Computed values

- Ni<sub>3</sub>RuSi<sub>8</sub> (space group Pm-3m, #221): r²SCAN (remark: doubtful: it includes the strain energy of another functional's geometry) ΔE<sub>mix</sub> vs. Fm-3m NiSi<sub>2</sub> and Fm-3m RuSi<sub>2</sub> -59.00 meV per atom
- NiRuSi<sub>4</sub> (space group P4/mmm, #123): r²SCAN (remark: doubtful: it includes the strain energy of another functional's geometry) ΔE<sub>mix</sub> vs. Fm-3m NiSi<sub>2</sub> and Fm-3m RuSi<sub>2</sub> -62.91 meV per atom
- NiRu<sub>3</sub>Si<sub>8</sub> (space group Pm-3m, #221): PBE+rVV10L (remark: doubtful: it includes the strain energy of another functional's geometry) ΔE<sub>mix</sub> vs. Fm-3m NiSi<sub>2</sub> and Fm-3m RuSi<sub>2</sub> -40.72 meV per atom